Relaxed structures from a DFT study of Mn substituting for Ru at the coincidence interface of RuAl(110) with Si-terminated 3C-SiC(111)

They can include metastable forms and reference structures, such as a clean host or a free molecule. Learned potentials proposed many of the starting structures, and made any amorphous part.

A periodic cell (Al78C80MnRu77Si80, net moment 3.5 μB), relaxed in r2SCAN with the first 66 atoms held:
316
Lattice="-8.9482 8.4365 0 -5.9655 -12.6547 0 -0.5415 -0.1772 22.9711" pbc="T T T"
Si -8.289 -10.577 20.204
Si -5.266 -9.76 20.234
Si -10.53 -8.459 20.198
Si -4.512 -6.818 20.2
Si -12.781 -6.377 20.186
Si -9.772 -5.571 20.23
Si -6.78 -4.674 20.187
Si -14.988 -4.277 20.176
Si -3.815 -3.89 20.176
Si -11.979 -3.455 20.225
Si -9.026 -2.583 20.207
Si -6.049 -1.75 20.206
Si -3.044 -0.958 20.249
Si -11.249 -0.465 20.199
Si -8.294 0.38 20.213
Si -5.274 1.254 20.211
Si -10.504 2.497 20.154
Si -7.533 3.328 20.23
Si -9.776 5.386 20.202
Si -7.515 -7.658 20.253
C -7.003 -9.369 20.807
C -9.242 -7.257 20.842
C -3.278 -5.556 20.793
C -11.516 -5.171 20.834
C -8.513 -4.281 20.769
C -5.529 -3.414 20.829
C -2.553 -2.675 20.818
C -10.742 -2.168 20.755
C -12.961 -0.067 20.777
C -10.011 0.809 20.804
C -7.011 1.589 20.839
C -9.258 3.713 20.79
C -6.299 4.602 20.774
C -8.579 6.693 20.828
C -6.235 -6.356 20.936
C -13.73 -3.068 20.883
C -7.768 -1.312 20.882
C -4.812 -0.457 20.858
C -1.851 0.372 20.894
C -4.04 2.533 20.858
Ru -6.372 -0.106 22.499
Ru -6.388 -4.475 22.636
Ru -15.377 -4.432 22.608
Ru -3.488 -0.151 22.619
Ru -9.481 -8.559 22.699
Ru -6.478 -8.618 22.744
Ru -3.326 -4.41 22.695
Ru -9.369 -4.341 22.678
Ru -9.439 -0.077 22.74
Al -11.008 1.851 22.734
Al -10.937 -6.439 22.801
Ru -12.351 -4.352 22.76
Al -4.968 -2.362 22.795
Al -2.024 -2.256 22.817
Al -10.909 -2.214 22.808
Al -7.884 -2.237 22.832
Al -7.847 1.945 22.787
Ru -6.439 4.141 22.818
Al -7.944 6.161 22.79
Al -7.885 -10.7 22.891
Al -7.975 -6.51 22.857
Al -4.991 -6.472 22.894
Al -13.923 -2.303 22.874
Ru -12.575 -0.149 22.872
Al -4.851 2.02 22.853
Ru -9.382 3.953 22.886
Al -7.372 -4.183 1.832
Al -4.389 -4.204 1.837
Ru -5.879 -2.086 1.837
Al -4.413 0.019 1.835
Ru -8.9 2.182 1.823
Ru -8.884 6.318 1.838
Ru -5.906 -10.55 1.909
Al -10.321 -8.411 1.907
Al -7.416 -8.409 1.862
Ru -11.86 -6.305 1.896
Ru -8.899 -6.269 1.891
Ru -5.918 -6.303 1.93
Al -13.359 -4.204 1.901
Al -10.402 -4.17 1.912
Ru -11.871 -2.06 1.891
Ru -8.869 -2.088 1.859
Ru -2.932 -2.065 1.863
Al -10.327 0.019 1.902
Al -7.378 0.028 1.86
Al -1.398 -0.001 1.889
Ru -11.866 2.104 1.906
Ru -5.878 2.127 1.854
Ru -2.894 2.098 1.906
Al -4.49 -8.422 1.972
Al -7.352 4.245 1.993
Al -10.451 4.252 1.956
Ru -5.872 0.018 3.933
Al -7.371 -10.545 4.035
Ru -8.863 -8.425 3.988
Ru -5.928 -8.424 4.02
Al -10.374 -6.304 4.011
Al -7.402 -6.295 4.011
Al -4.412 -6.307 4.04
Ru -14.848 -4.218 3.994
Ru -11.876 -4.198 3.999
Ru -8.879 -4.179 3.975
Ru -5.893 -4.187 3.956
Ru -2.94 -4.2 4.004
Al -13.368 -2.091 4.031
Al -10.373 -2.074 4.01
Al -7.39 -2.075 3.993
Al -4.392 -2.089 4.005
Al -1.427 -2.1 4.003
Ru -11.884 0.029 3.987
Ru -8.878 0.035 3.974
Ru -2.911 0.01 3.988
Al -10.367 2.13 4.027
Al -7.412 2.13 3.989
Al -4.402 2.128 4.007
Ru -8.9 4.231 4.011
Ru -5.881 4.234 4
Al -7.404 6.334 3.998
Al -10.436 0.032 6.026
Al -7.329 0.019 5.994
Al -10.363 -8.422 6.077
Al -7.383 -8.431 6.113
Al -4.414 -8.407 6.114
Ru -11.887 -6.304 6.104
Ru -8.867 -6.304 6.101
Ru -5.913 -6.313 6.141
Al -13.378 -4.195 6.103
Al -10.372 -4.182 6.06
Al -7.391 -4.181 6.054
Al -4.408 -4.202 6.105
Ru -11.878 -2.075 6.137
Ru -5.884 -2.1 6.096
Al -4.405 0.006 6.078
Al -1.419 0.005 6.114
Ru -5.913 2.128 6.085
Ru -2.903 2.101 6.113
Al -10.374 4.219 6.123
Al -7.407 4.218 6.08
Ru -8.888 6.328 6.146
Ru -5.895 -10.53 6.167
Ru -2.893 -2.101 6.155
Ru -8.892 -2.014 6.174
Ru -11.87 2.147 6.154
Ru -8.891 2.069 6.22
Ru -8.892 -4.206 8.135
Al -4.442 2.115 8.112
Al -7.396 -10.552 8.248
Ru -8.873 -8.438 8.17
Al -10.345 -6.314 8.153
Ru -5.92 -4.269 8.192
Ru -14.859 -4.233 8.243
Ru -11.864 -4.223 8.17
Al -7.337 -2.168 8.16
Al -10.454 -2.127 8.224
Al -4.413 -2.123 8.232
Mn -8.873 0.029 8.171
Ru -5.947 0.005 8.158
Ru -2.938 -0.036 8.245
Ru -11.814 0.077 8.242
Ru -5.913 4.274 8.162
Ru -5.89 -8.387 8.256
Al -7.417 -6.336 8.275
Al -4.407 -6.311 8.284
Ru -2.909 -4.173 8.273
Al -13.329 -2.077 8.284
Al -1.414 -2.097 8.342
Al -10.413 2.198 8.329
Al -7.323 2.188 8.251
Ru -8.865 4.25 8.253
Al -7.409 6.361 8.29
Al -10.393 -8.413 10.113
Al -7.434 -8.51 10.198
Al -7.514 -4.184 10.173
Al -4.505 -4.216 10.156
Al -13.259 -4.131 10.19
Al -10.313 -4.096 10.184
Ru -8.878 -1.989 10.221
Al -10.26 4.205 10.232
Al -7.343 4.261 10.214
Al -4.426 -8.446 10.277
Ru -5.954 -2.138 10.287
Al -4.441 -0.131 10.264
Al -7.208 0.009 10.28
Al -1.483 0.039 10.258
Al -10.469 0.089 10.301
Ru -5.735 2.096 10.338
Ru -3.003 2.093 10.337
Ru -5.884 -10.553 10.374
Ru -11.804 -6.302 10.354
Ru -9.033 -6.293 10.376
Ru -11.81 -2.076 10.457
Ru -8.777 1.996 10.493
Ru -11.954 2.216 10.637
Ru -6.067 -6.295 10.808
Ru -8.816 6.512 10.766
Ru -2.89 -2.301 10.856
Si -10.42 2.399 12.533
Si -8.298 -10.535 12.599
Si -5.366 -9.771 12.588
Si -7.591 -7.573 12.649
Si -4.51 -6.828 12.602
Si -12.736 -6.386 12.557
Si -9.749 -5.502 12.574
Si -15.007 -4.19 12.622
Si -3.855 -3.775 12.65
Si -12 -3.299 12.616
Si -9.037 -2.508 12.594
Si -6.065 -1.647 12.591
Si -5.352 1.328 12.628
Si -7.591 3.252 12.612
Si -10.567 -8.489 12.674
Si -6.784 -4.619 12.666
Si -3.12 -0.773 12.702
Si -11.331 -0.584 12.658
Si -8.339 0.484 12.667
Si -9.81 5.431 12.658
C -3.284 -5.505 13.135
C -6.286 -6.344 13.197
C -11.511 -5.062 13.194
C -2.585 -2.519 13.214
C -8.526 6.719 13.169
C -7.074 -9.272 13.285
C -9.315 -7.201 13.289
C -8.524 -4.221 13.264
C -5.554 -3.366 13.295
C -13.752 -2.988 13.312
C -7.791 -1.242 13.276
C -4.837 -0.382 13.298
C -13.049 -0.073 13.28
C -1.821 0.425 13.289
C -10.083 0.742 13.313
C -4.063 2.515 13.345
C -9.314 3.749 13.275
C -6.344 4.579 13.26
C -10.73 -2.171 13.401
C -7.062 1.653 13.387
Si -6.288 -6.366 15.15
Si -3.301 -5.538 15.106
Si -11.519 -5.091 15.122
Si -8.54 6.706 15.13
Si -7.061 -9.295 15.172
Si -9.292 -7.204 15.18
Si -8.534 -4.237 15.157
Si -5.559 -3.39 15.171
Si -13.761 -2.986 15.178
Si -2.596 -2.547 15.159
Si -10.759 -2.156 15.227
Si -7.794 -1.275 15.169
Si -4.825 -0.415 15.18
Si -13.027 -0.057 15.164
Si -1.828 0.41 15.178
Si -10.046 0.778 15.183
Si -7.052 1.659 15.222
Si -4.06 2.51 15.21
Si -9.3 3.75 15.157
Si -6.317 4.594 15.155
C -5.037 -5.105 15.736
C -11.04 4.185 15.743
C -6.548 -10.992 15.798
C -8.778 -8.882 15.83
C -5.801 -8.05 15.793
C -11.034 -6.783 15.771
C -8.023 -5.942 15.77
C -13.264 -4.694 15.761
C -10.267 -3.859 15.815
C -7.285 -2.979 15.793
C -4.311 -2.125 15.785
C -12.511 -1.737 15.813
C -1.328 -1.306 15.76
C -9.517 -0.889 15.831
C -6.545 -0.031 15.835
C -3.555 0.811 15.824
C -11.782 1.22 15.769
C -8.804 2.064 15.801
C -5.801 2.923 15.822
C -8.053 5.017 15.767
Si -6.545 -10.996 17.686
Si -8.777 -8.884 17.712
Si -5.792 -8.062 17.698
Si -11.029 -6.791 17.673
Si -8.024 -5.954 17.683
Si -5.042 -5.115 17.652
Si -13.259 -4.691 17.665
Si -10.268 -3.854 17.703
Si -7.286 -2.99 17.682
Si -4.309 -2.147 17.684
Si -12.503 -1.736 17.695
Si -1.328 -1.319 17.679
Si -9.52 -0.885 17.697
Si -6.543 -0.031 17.71
Si -3.557 0.807 17.707
Si -11.769 1.212 17.666
Si -8.784 2.059 17.683
Si -5.796 2.925 17.696
Si -11.031 4.171 17.656
Si -8.045 5.006 17.674
C -8.275 -10.591 18.324
C -5.285 -9.765 18.321
C -10.515 -8.469 18.303
C -7.51 -7.629 18.339
C -4.549 -6.796 18.301
C -12.775 -6.378 18.291
C -9.766 -5.55 18.319
C -6.769 -4.693 18.286
C -15.004 -4.264 18.29
C -3.813 -3.846 18.275
C -12.015 -3.442 18.312
C -9.007 -2.581 18.314
C -6.036 -1.729 18.321
C -3.062 -0.896 18.336
C -11.254 -0.47 18.292
C -8.276 0.372 18.323
C -5.284 1.234 18.328
C -10.524 2.477 18.271
C -7.533 3.312 18.311
C -9.779 5.424 18.287

A periodic cell (Al78C80MnRu77Si80, net moment 3.6 μB), relaxed in r2SCAN with the first 66 atoms held:
316
Lattice="-8.9482 8.4365 0 -5.9655 -12.6547 0 -0.5415 -0.1772 22.9711" pbc="T T T"
Si -8.289 -10.577 20.204
Si -5.266 -9.76 20.234
Si -10.53 -8.459 20.198
Si -4.512 -6.818 20.2
Si -12.781 -6.377 20.186
Si -9.772 -5.571 20.23
Si -6.78 -4.674 20.187
Si -14.988 -4.277 20.176
Si -3.815 -3.89 20.176
Si -11.979 -3.455 20.225
Si -9.026 -2.583 20.207
Si -6.049 -1.75 20.206
Si -3.044 -0.958 20.249
Si -11.249 -0.465 20.199
Si -8.294 0.38 20.213
Si -5.274 1.254 20.211
Si -10.504 2.497 20.154
Si -7.533 3.328 20.23
Si -9.776 5.386 20.202
Si -7.515 -7.658 20.253
C -7.003 -9.369 20.807
C -9.242 -7.257 20.842
C -3.278 -5.556 20.793
C -11.516 -5.171 20.834
C -8.513 -4.281 20.769
C -5.529 -3.414 20.829
C -2.553 -2.675 20.818
C -10.742 -2.168 20.755
C -12.961 -0.067 20.777
C -10.011 0.809 20.804
C -7.011 1.589 20.839
C -9.258 3.713 20.79
C -6.299 4.602 20.774
C -8.579 6.693 20.828
C -6.235 -6.356 20.936
C -13.73 -3.068 20.883
C -7.768 -1.312 20.882
C -4.812 -0.457 20.858
C -1.851 0.372 20.894
C -4.04 2.533 20.858
Ru -6.372 -0.106 22.499
Ru -6.388 -4.475 22.636
Ru -15.377 -4.432 22.608
Ru -3.488 -0.151 22.619
Ru -9.481 -8.559 22.699
Ru -6.478 -8.618 22.744
Ru -3.326 -4.41 22.695
Ru -9.369 -4.341 22.678
Ru -9.439 -0.077 22.74
Al -11.008 1.851 22.734
Al -10.937 -6.439 22.801
Ru -12.351 -4.352 22.76
Al -4.968 -2.362 22.795
Al -2.024 -2.256 22.817
Al -10.909 -2.214 22.808
Al -7.884 -2.237 22.832
Al -7.847 1.945 22.787
Ru -6.439 4.141 22.818
Al -7.944 6.161 22.79
Al -7.885 -10.7 22.891
Al -7.975 -6.51 22.857
Al -4.991 -6.472 22.894
Al -13.923 -2.303 22.874
Ru -12.575 -0.149 22.872
Al -4.851 2.02 22.853
Ru -9.382 3.953 22.886
Al -7.366 -4.184 1.83
Al -4.387 -4.203 1.839
Ru -5.876 -2.087 1.837
Ru -8.897 2.188 1.82
Ru -8.883 6.326 1.838
Ru -5.902 -10.548 1.91
Al -10.331 -8.408 1.89
Al -7.408 -8.408 1.86
Ru -11.858 -6.298 1.899
Ru -8.896 -6.27 1.891
Ru -5.915 -6.299 1.932
Al -13.359 -4.199 1.901
Al -10.399 -4.168 1.914
Ru -11.868 -2.058 1.888
Ru -8.864 -2.085 1.856
Ru -2.931 -2.06 1.862
Al -10.316 0.023 1.891
Al -7.371 0.029 1.858
Al -4.419 0.021 1.852
Al -1.394 0.004 1.891
Ru -11.863 2.109 1.904
Ru -5.878 2.128 1.854
Ru -2.894 2.098 1.905
Al -4.478 -8.418 1.978
Al -10.453 4.26 1.956
Al -7.347 4.253 1.988
Al -7.365 -10.534 4.038
Ru -8.885 -8.419 3.956
Ru -5.916 -8.422 4.012
Al -10.372 -6.293 4.013
Al -7.387 -6.304 4.023
Al -4.404 -6.312 4.048
Ru -14.841 -4.204 4.003
Ru -11.879 -4.192 4
Ru -8.861 -4.185 3.97
Ru -5.884 -4.189 3.967
Ru -2.944 -4.192 4.008
Al -13.357 -2.078 4.039
Al -10.366 -2.081 3.99
Al -7.379 -2.077 3.982
Al -4.392 -2.078 4.003
Al -1.423 -2.089 4.004
Ru -11.832 0.036 3.98
Ru -8.87 0.042 3.975
Ru -5.894 0.023 3.957
Ru -2.903 0.016 3.989
Al -10.363 2.147 4.013
Al -7.406 2.141 3.98
Al -4.407 2.122 4.002
Ru -8.895 4.246 4
Ru -5.877 4.241 3.998
Al -7.402 6.345 4
Al -7.446 -8.427 6.013
Al -4.333 -8.406 6.017
Al -10.355 -8.412 6.077
Ru -11.881 -6.293 6.108
Ru -8.863 -6.294 6.103
Al -13.368 -4.174 6.12
Al -10.364 -4.189 6.052
Al -7.371 -4.202 6.063
Al -4.411 -4.212 6.12
Ru -11.845 -2.068 6.135
Ru -8.886 -2.073 6.091
Ru -5.883 -2.097 6.094
Al -10.372 0.044 6.1
Al -7.386 0.03 6.076
Al -4.4 0.012 6.07
Al -1.409 0.022 6.123
Ru -5.915 2.136 6.085
Ru -2.91 2.106 6.104
Ru -8.886 2.153 6.141
Al -7.394 4.247 6.07
Al -10.372 4.251 6.117
Ru -5.885 -10.464 6.226
Ru -5.896 -6.389 6.216
Ru -2.894 -2.092 6.154
Ru -11.846 2.16 6.155
Ru -8.88 6.353 6.151
Ru -8.895 -4.173 8.139
Al -7.402 -2.07 8.127
Al -4.425 2.131 8.107
Al -7.47 -10.624 8.234
Mn -5.878 -8.456 8.171
Ru -8.784 -8.424 8.168
Al -10.331 -6.323 8.153
Ru -11.816 -4.216 8.183
Ru -5.928 -4.235 8.206
Al -4.409 -2.128 8.23
Al -10.379 -2.032 8.239
Ru -5.866 0.011 8.155
Ru -11.957 0.103 8.249
Ru -8.886 0.066 8.197
Al -7.363 2.14 8.239
Ru -8.851 4.269 8.238
Ru -5.911 4.266 8.157
Al -7.439 -6.265 8.29
Al -4.377 -6.222 8.308
Ru -14.842 -4.21 8.267
Ru -2.882 -4.158 8.279
Al -13.232 -2.143 8.263
Al -1.391 -2.078 8.346
Ru -2.936 -0.053 8.252
Al -10.362 2.162 8.318
Al -7.39 6.382 8.294
Al -10.377 -8.409 10.096
Al -7.464 -8.467 10.249
Al -7.515 -4.182 10.185
Al -4.504 -4.171 10.165
Al -13.244 -4.102 10.201
Al -10.296 -4.073 10.208
Al -10.395 0.091 10.221
Al -7.282 0.064 10.185
Al -10.239 4.225 10.231
Al -7.335 4.267 10.207
Ru -5.851 -10.403 10.256
Ru -5.984 -2.098 10.259
Ru -8.822 -2.031 10.302
Al -4.44 -0.123 10.284
Al -1.463 0.08 10.268
Ru -5.719 2.103 10.326
Ru -2.991 2.106 10.341
Al -4.355 -8.39 10.354
Ru -11.795 -6.304 10.355
Ru -9.025 -6.295 10.377
Ru -11.803 -2.05 10.451
Ru -8.771 2.091 10.532
Ru -11.965 2.241 10.644
Ru -6.059 -6.237 10.824
Ru -8.808 6.584 10.816
Ru -2.883 -2.295 10.865
Si -10.403 2.402 12.531
Si -8.312 -10.537 12.606
Si -5.382 -9.773 12.558
Si -4.518 -6.815 12.621
Si -12.74 -6.391 12.56
Si -9.754 -5.516 12.582
Si -15.014 -4.232 12.644
Si -12.003 -3.302 12.611
Si -9.048 -2.54 12.627
Si -6.078 -1.656 12.579
Si -11.324 -0.586 12.633
Si -5.363 1.326 12.624
Si -7.622 3.242 12.614
Si -10.576 -8.5 12.672
Si -7.612 -7.568 12.665
Si -6.791 -4.627 12.681
Si -3.858 -3.78 12.655
Si -3.129 -0.776 12.706
Si -8.342 0.476 12.653
Si -9.818 5.427 12.674
C -3.283 -5.506 13.138
C -6.296 -6.35 13.215
C -11.518 -5.065 13.195
C -2.593 -2.52 13.221
C -8.527 6.699 13.193
C -7.08 -9.276 13.278
C -9.333 -7.211 13.306
C -8.53 -4.241 13.287
C -5.561 -3.369 13.293
C -13.769 -2.995 13.284
C -7.801 -1.252 13.273
C -4.85 -0.387 13.292
C -13.055 -0.078 13.261
C -1.826 0.421 13.287
C -10.086 0.738 13.306
C -4.072 2.507 13.348
C -9.325 3.754 13.302
C -6.355 4.568 13.252
C -10.741 -2.174 13.404
C -7.069 1.646 13.384
Si -3.303 -5.539 15.109
Si -11.525 -5.094 15.123
Si -8.543 6.698 15.142
Si -7.066 -9.298 15.168
Si -9.303 -7.21 15.19
Si -6.294 -6.369 15.16
Si -8.54 -4.248 15.17
Si -5.564 -3.393 15.171
Si -13.769 -2.989 15.163
Si -2.601 -2.549 15.165
Si -10.767 -2.158 15.229
Si -7.802 -1.28 15.168
Si -4.833 -0.419 15.177
Si -13.032 -0.06 15.154
Si -1.833 0.407 15.179
Si -10.05 0.774 15.176
Si -7.058 1.654 15.219
Si -4.067 2.505 15.212
Si -9.307 3.75 15.171
Si -6.324 4.588 15.153
C -5.041 -5.107 15.739
C -6.552 -10.995 15.794
C -8.782 -8.888 15.832
C -5.805 -8.055 15.793
C -11.044 -6.787 15.774
C -8.029 -5.95 15.782
C -13.27 -4.693 15.759
C -10.274 -3.862 15.818
C -7.29 -2.984 15.795
C -4.317 -2.127 15.786
C -12.52 -1.74 15.806
C -1.332 -1.309 15.764
C -9.523 -0.892 15.831
C -6.551 -0.036 15.834
C -3.561 0.805 15.823
C -11.787 1.216 15.765
C -8.809 2.06 15.801
C -5.807 2.918 15.822
C -11.047 4.184 15.753
C -8.056 5.012 15.778
Si -6.547 -10.998 17.684
Si -8.779 -8.887 17.713
Si -5.794 -8.065 17.698
Si -11.034 -6.793 17.675
Si -8.028 -5.958 17.689
Si -5.045 -5.116 17.653
Si -13.262 -4.69 17.664
Si -10.272 -3.855 17.705
Si -7.289 -2.991 17.683
Si -4.313 -2.148 17.686
Si -12.508 -1.738 17.692
Si -1.332 -1.321 17.681
Si -9.523 -0.887 17.697
Si -6.547 -0.034 17.71
Si -3.56 0.804 17.707
Si -11.772 1.209 17.663
Si -8.788 2.056 17.683
Si -5.799 2.923 17.696
Si -11.036 4.17 17.661
Si -8.046 5.003 17.679
C -8.277 -10.594 18.324
C -5.288 -9.767 18.321
C -10.518 -8.472 18.303
C -7.512 -7.632 18.341
C -4.551 -6.797 18.3
C -12.778 -6.378 18.292
C -9.77 -5.551 18.32
C -6.772 -4.695 18.288
C -15.007 -4.265 18.29
C -3.816 -3.847 18.277
C -12.018 -3.442 18.312
C -9.01 -2.583 18.315
C -6.039 -1.731 18.322
C -3.065 -0.898 18.337
C -11.258 -0.472 18.29
C -8.279 0.37 18.324
C -5.287 1.231 18.327
C -10.527 2.475 18.271
C -7.535 3.309 18.313
C -9.781 5.422 18.29
